Computed values

An O atom (neighbours Zn at 1.95 Å (which has 4 O), In at 2.11 Å (6 O), In at 2.14 Å (6 O); 3.74 Å from the defect) at an O vacancy with one H 2.7 Å away (charge -1; as H on metal; the missing O was bonded to 4 Zn; the metals nearest to the vacant site are Zn at 1.6 Å, Zn at 1.7 Å, Zn at 1.7 Å, Zn at 2.8 Å and Zn at 3.1 Å) in amorphous In-Zn oxide (In:Zn = 1:5) was studied in LAK on r2SCAN geometries (remark: such values missed their lab check; a learned potential made the glass; metals trap two of the electrons, and in HSE06 such forms are almost never as stable as charge +1), where its ¹⁷O quadrupole coupling constant (C_Q) equals -3.86 MHz and its η (EFG) equals 0.73.
An O atom (bonded to 1 In and 2 Ga; 2.74 Å from the defect) at an O vacancy holding two H (charge 0; as two H on metals; the missing O was bonded to 1 In and 2 Ga; nearest metals Ga at 1.8 Å, In at 2.2 Å, Ga at 2.4 Å, Ga at 3.4 Å and Ga at 3.8 Å) in amorphous In-Ga-Zn-O (In:Ga:Zn = 2:3:1) was studied in r²SCAN (remark: such values missed their lab check; a learned potential made the glass; the sign means little, as η is near 1), where its ¹⁷O quadrupole coupling constant (C_Q) equals 4.36 MHz and its η (EFG) equals 0.90.
An O atom (bonded to 4 In; 3.51 Å from the defect) at an O vacancy (charge +2; the missing O was bonded to 1 In and 2 Ga; nearest metals Ga at 1.7 Å, Ga at 2.2 Å, In at 2.3 Å, Zn at 3.1 Å and In at 3.3 Å) in amorphous In-Ga-Zn-O (In:Ga:Zn = 2:1:1) was studied in r²SCAN (remark: such values missed their lab check; a learned potential made the glass; includes a lasting rearrangement of the glass), where its ¹⁷O quadrupole coupling constant (C_Q) equals 2.50 MHz and its η (EFG) equals 0.32.
Within LAK on r2SCAN geometries, an O atom (bonded to 1 In, 1 Ga and 1 Zn; 3.09 Å from the defect) at an O vacancy with one H 2.4 Å away (charge -1; as H on metal; the missing O was bonded to 3 Ga; the metals nearest to the vacant site are Ga at 1.4 Å, Zn at 2.0 Å, Ga at 2.3 Å, Zn at 3.0 Å and Ga at 3.2 Å) in amorphous In-Ga-Zn-O (In:Ga:Zn = 1:2:1) (remark: such values missed their lab check; a learned potential made the glass; metals trap two of the electrons, and in HSE06 such forms are almost never as stable as charge +1) is found to have a ¹⁷O quadrupole coupling constant (C_Q) of 4.15 MHz.
Within HSE06 on r2SCAN geometries, an O atom (bonded to 3 Ga; 3.21 Å from the defect) at interstitial H (charge -1; as a hydroxyl; nearest metals Ga at 2.3 Å, Ga at 2.3 Å, Zn at 3.0 Å, Ga at 3.0 Å and Ga at 3.1 Å) in amorphous Ga-Zn oxide (Ga:Zn = 5:1) (remark: such values missed their lab check; a learned potential made the glass; the structure isn't a minimum in HSE06; metals trap two of the electrons) is found to have a ¹⁷O quadrupole coupling constant (C_Q) of 5.94 MHz.
Within r²SCAN, an O atom (bonded to 4 Zn; 3.49 Å from the defect) at an O vacancy (charge +2; the missing O was bonded to 4 Zn; nearest metals Zn at 2.1 Å, Zn at 2.6 Å, Zn at 2.7 Å, Zn at 2.8 Å and Zn at 3.4 Å) in amorphous gallium-zinc oxide (1:5 Ga:Zn) (remark: such values missed their lab check; a learned potential made the glass; the sign means little, as η is near 1) is found to have a ¹⁷O quadrupole coupling constant (C_Q) of 1.25 MHz and a η (EFG) of 0.99.
An O atom (bonded to 4 In; 3.70 Å from the defect) at an O vacancy holding two H (charge +2; as one H on metal and a hydroxyl; the missing O was bonded to 2 In and 1 Ga; nearest metals Ga at 1.9 Å, In at 2.2 Å, In at 2.2 Å, In at 3.4 Å and In at 3.7 Å) in amorphous indium-gallium oxide (2:1 In:Ga) was studied in r²SCAN (remark: such values missed their lab check; a learned potential made the glass), where its ¹⁷O quadrupole coupling constant (C_Q) equals 2.69 MHz and its η (EFG) equals 0.68.
An O atom (bonded to 4 In; 2.75 Å from the defect) at an O vacancy holding one H (charge +1; as H on metal; the missing O was bonded to 4 In; nearest metals In at 2.0 Å, In at 2.0 Å, In at 2.3 Å, In at 3.6 Å and In at 3.6 Å) in amorphous In-Ga-Zn-O (In:Ga:Zn = 5:1:3) was studied in HSE06 on r2SCAN geometries (remark: such values missed their lab check; a learned potential made the glass), where its ¹⁷O quadrupole coupling constant (C_Q) equals 2.37 MHz.
An O atom (bonded to 1 In and 2 Ga; 2.52 Å from the defect) at an O vacancy with one H 2.1 Å away (charge -1; as H on metal; the missing O was bonded to 2 Ga and 1 Zn; the metals nearest to the vacant site are Ga at 1.4 Å, Ga at 1.4 Å, Zn at 1.9 Å, Ga at 3.8 Å and In at 3.8 Å) in InGaZnO$_4$ (amorphous, low density, 5.24 g/cm³) was studied in LAK on r2SCAN geometries (remark: such values missed their lab check; a learned potential made the glass; metals trap two of the electrons, and in HSE06 such forms are almost never as stable as charge +1), where its ¹⁷O quadrupole coupling constant (C_Q) equals 4.55 MHz.
Within HSE06 on r2SCAN geometries, an O atom (bonded to 3 In; 3.54 Å from the defect) at interstitial H (charge -1; as a hydroxyl; nearest metals Ga at 2.5 Å, Zn at 2.7 Å, In at 2.7 Å, Ga at 3.0 Å and In at 3.0 Å) in amorphous In-Ga-Zn-O (In:Ga:Zn = 1:4:1) (remark: such values missed their lab check; a learned potential made the glass; it may ionize in a larger cell; metals trap two of the electrons, and in HSE06 such forms are almost never as stable as charge +1; includes a lasting rearrangement of the glass; the sign means little, as η is near 1) is found to have a ¹⁷O quadrupole coupling constant (C_Q) of 3.51 MHz.
An O atom (bonded to 2 In and 2 Zn; 3.86 Å from the defect) at interstitial H (charge +1; as a hydroxyl; nearest metals Zn at 2.4 Å, In at 2.6 Å, In at 2.8 Å, In at 2.9 Å and In at 3.0 Å) in amorphous In-Zn oxide (In:Zn = 2:1) was studied in r²SCAN (remark: such values missed their lab check; a learned potential made the glass; the structure isn't a minimum in HSE06; the sign means little, as η is near 1), where its ¹⁷O quadrupole coupling constant (C_Q) equals 2.39 MHz and its η (EFG) equals 0.98.
An O atom (bonded to 1 In, 2 Ga and 1 Zn; 3.68 Å from the defect) at an O vacancy with one H 3.6 Å away (charge -1; as H on metal; the missing O was bonded to 2 In and 1 Zn; the metals nearest to the vacant site are In at 1.6 Å, In at 2.1 Å, In at 2.2 Å, Zn at 2.6 Å and Zn at 3.1 Å) in amorphous In-Ga-Zn-O (In:Ga:Zn = 3:1:1) was studied in r²SCAN (remark: such values missed their lab check; a learned potential made the glass; it may ionize in a larger cell; metals trap two of the electrons, and in HSE06 such forms are almost never as stable as charge +1), where its ¹⁷O quadrupole coupling constant (C_Q) equals -2.50 MHz and its η (EFG) equals 0.41.
An O atom (neighbours Ga at 1.80 Å (which has 4 O), Zn at 1.95 Å (4 O), Zn at 1.98 Å (4 O); 3.4 Å from the defect) at an O vacancy (charge 0; the missing O was bonded to 2 Ga and 1 Zn; nearest metals Ga at 1.5 Å, Ga at 1.7 Å, Zn at 2.5 Å, Ga at 3.5 Å and Ga at 3.8 Å) in amorphous gallium-zinc oxide (1:1 Ga:Zn) was studied in LAK on r2SCAN geometries (remark: such values missed their lab check; a learned potential made the glass), where its ¹⁷O quadrupole coupling constant (C_Q) equals -5.09 MHz and its η (EFG) equals 0.57.
An O atom (bonded to 3 In and 1 Zn at 2.04 to 2.36 Å) in amorphous indium-zinc oxide (5:1 In:Zn) (quenched structure 4, no defects) was studied in LAK on r2SCAN geometries (remark: such values missed their lab check; a learned potential made the glass), where its ¹⁷O quadrupole coupling constant (C_Q) equals 1.71 MHz.
An O atom (bonded to 2 In, 1 Ga and 1 Zn; to 2 In and 1 Ga without the defect; 2.72 Å from the defect) at an O vacancy holding one H (charge -1; as H on metal; the missing O was bonded to 1 In, 1 Ga and 2 Zn; nearest metals Zn at 1.6 Å, Ga at 1.7 Å, Zn at 2.0 Å, In at 2.6 Å and Zn at 3.2 Å) in amorphous In-Ga-Zn-O (In:Ga:Zn = 4:2:3) was studied in LAK on r2SCAN geometries (remark: such values missed their lab check; a learned potential made the glass; it may ionize in a larger cell; metals trap two of the electrons, and in HSE06 such forms are almost never as stable as charge +1), where its ¹⁷O quadrupole coupling constant (C_Q) equals -3.73 MHz.
An O atom (bonded to 4 In; 2.78 Å from the defect) at two interstitial H from a split H2 (charge 0; as one H on metal and a hydroxyl; the metals nearest to either H are In at 1.9 Å, In at 2.0 Å, In at 2.5 Å, In at 2.6 Å and In at 2.7 Å) in amorphous In-Ga-Zn-O (In:Ga:Zn = 10:1:1) was studied in HSE06 on r2SCAN geometries (remark: such values missed their lab check; a learned potential made the glass), where its ¹⁷O quadrupole coupling constant (C_Q) equals 2.12 MHz.
Within LAK on r2SCAN geometries, an O atom (bonded to 2 Ga and 1 Zn at 1.82 to 1.95 Å) in amorphous gallium-zinc oxide (1:2 Ga:Zn) (quenched structure 3, no defects) (remark: such values missed their lab check; a learned potential made the glass) is found to have a ¹⁷O quadrupole coupling constant (C_Q) of 4.35 MHz.
Within LAK on r2SCAN geometries, an O atom (bonded to 1 In and 3 Ga at 1.93 to 2.26 Å) in amorphous indium-gallium oxide (1:5 In:Ga) (quenched structure 4, no defects) (remark: such values missed their lab check; a learned potential made the glass) is found to have a ¹⁷O quadrupole coupling constant (C_Q) of -1.40 MHz.
Within r²SCAN, an O atom (bonded to 2 In and 2 Ga; 3.62 Å from the defect) at interstitial H (charge -1; as a hydroxyl; nearest metals Ga at 2.5 Å, In at 2.7 Å, In at 2.9 Å, In at 2.9 Å and In at 3.0 Å) in amorphous In-Ga-Zn-O (In:Ga:Zn = 3:2:1) (remark: such values missed their lab check; a learned potential made the glass; it may ionize in a larger cell; metals trap two of the electrons, and in HSE06 such forms are almost never as stable as charge +1; includes a lasting rearrangement of the glass) is found to have a ¹⁷O quadrupole coupling constant (C_Q) of 2.27 MHz and a η (EFG) of 0.82.
An O atom (bonded to 1 In, 1 Ga and 1 Zn; 3.99 Å from the defect) at two interstitial H from a split H2 (charge 0; as one H on metal and a hydroxyl; the metals nearest to either H are Zn at 1.7 Å, Zn at 1.8 Å, Zn at 2.2 Å, In at 2.6 Å and In at 2.8 Å) in amorphous In-Ga-Zn oxide (In:Ga:Zn = 2:1:3) was studied in r²SCAN (remark: such values missed their lab check; a learned potential made the glass), where its ¹⁷O quadrupole coupling constant (C_Q) equals 4.70 MHz and its η (EFG) equals 0.79.
Within r²SCAN, an O atom (bonded to 1 Ga and 3 Zn; 3.09 Å from the defect) at an O vacancy (charge +2; the missing O was bonded to 2 Ga and 1 Zn; nearest metals Ga at 1.6 Å, Ga at 2.0 Å, Zn at 2.4 Å, Ga at 3.3 Å and Zn at 3.3 Å) in amorphous In-Ga-Zn-O (In:Ga:Zn = 1:3:6) (remark: such values missed their lab check; a learned potential made the glass; includes a lasting rearrangement of the glass) is found to have a ¹⁷O quadrupole coupling constant (C_Q) of 3.61 MHz and a η (EFG) of 0.58.
An O atom (bonded to 2 In and 1 Zn; to 3 In and 1 Zn without the defect; 3.30 Å from the defect) at an O vacancy (charge 0; the missing O was bonded to 1 In and 3 Zn; nearest metals In at 1.5 Å, Zn at 1.9 Å, Zn at 2.2 Å, Zn at 2.9 Å and Zn at 3.3 Å) in amorphous indium-zinc oxide (1:1 In:Zn) was studied in HSE06 on r2SCAN geometries (remark: such values missed their lab check; a learned potential made the glass; the sign means little, as η is near 1), where its ¹⁷O quadrupole coupling constant (C_Q) equals -3.43 MHz.
Within LAK on r2SCAN geometries, an O atom (bonded to 3 In and 1 Zn at 2.13 to 2.28 Å) in amorphous indium-zinc oxide (1:3 In:Zn) (quenched structure 5, no defects) (remark: such values missed their lab check; a learned potential made the glass) is found to have a ¹⁷O quadrupole coupling constant (C_Q) of -2.68 MHz.
An O atom (bonded to 3 Ga; 3.95 Å from the defect) at an O vacancy holding two H (charge +2; as one H on metal and a hydroxyl; the missing O was bonded to 2 Ga and 1 Zn; nearest metals Zn at 1.7 Å, Ga at 1.8 Å, Ga at 3.1 Å, Ga at 3.3 Å and Ga at 3.3 Å) in amorphous gallium-zinc oxide (2:1 Ga:Zn) was studied in HSE06 on r2SCAN geometries (remark: such values missed their lab check; a learned potential made the glass; includes a lasting rearrangement of the glass), where its ¹⁷O quadrupole coupling constant (C_Q) equals 5.42 MHz.